First-principles data

Within DD-PBE0 on HSE06 geometries, the As(N)-Vac(Ga) associate in wurtzite GaN (charge -2, spin 1/2, about Cs symmetry, nucleus: Ga with 3 N at 1.94 to 1.97 Å and 1 As at 2.37 Å, 2.37 Å from the atom with the most spin) (remark: the isotropic part lacks core polarization) is found to have an isotropic hyperfine parameter a(⁶⁹Ga) of 77.5 MHz and an axial hyperfine coupling constant b of ⁶⁹Ga (with A∥ = a + 2b) of 10.4 MHz. Within r2SCAN on HSE06 geometries, Cr(Ga) in monoclinic Ga2O3 (charge +1, spin 1, on the Ga site with 6 O at a mean 2.00 Å, about Cs symmetry, nucleus: Ga with 6 O at 1.93 to 2.10 Å, 3.06 Å from the atom with the most spin, mean of 2 alike) (remark: the isotropic part lacks core polarization; in a test radical the isotropic part was over 25% off the all-electron value) is found to have an isotropic hyperfine parameter a(⁶⁹Ga) of 43.2 MHz and an axial hyperfine coupling constant b of ⁶⁹Ga (with A∥ = a + 2b) of 1.45 MHz. Mn(Ga) in ZnGaInO4 [P2/m, #10] (Ga and Zn ordered in rows, charge +1, spin 3/2, about Cs symmetry, nucleus: Ga with 4 O at 1.88 to 1.90 Å, 3.15 Å from the atom with the most spin) was studied in PBEsol on HSE06 geometries (remark: the isotropic part lacks core polarization), where its isotropic hyperfine parameter a(⁶⁹Ga) equals 20.7 MHz and its axial hyperfine coupling constant b of ⁶⁹Ga (with A∥ = a + 2b) equals 1.24 MHz.